HSE06+D3(BJ) predicts that an atomically thin sheet of 1T-Ta2CS2 (3 layers) has a density of states within about 0.2 eV of the Fermi level of 0.209 states/eV per atom. r²SCAN gives CuAlGe(110) (space group F-43m) (8.1 Å film) a density of states within about 0.2 eV of the Fermi level of 0.253 states/eV per atom. HSE gives VMo2CrN4(11-20) (space group P-6m2) (4.1 Å film) (remark: doubtful) a density of states within about 0.2 eV of the Fermi level of 0.320 states/eV per atom. GGA-PBEsol gives Ir2Ni(100) (space group Immm) (12.1 Å film) a density of states within about 0.2 eV of the Fermi level of 1.365 states/eV per atom.